Simulation summary

Formula & Method & Remark & TS Rh···I distance (bond cleavage) [angstrom] & net charge on the adsorbate at the saddle point (Bader partitioning) [e] & Zero-point energy correction to the forward activation energy [eV] \\
\hline
the reaction RhI2* → RhI* + I* on Rh(111) & rev-vdW-DF2 & the saddle has no imaginary mode on a rigid slab & 3.41 & -0.04 & -0.01 \\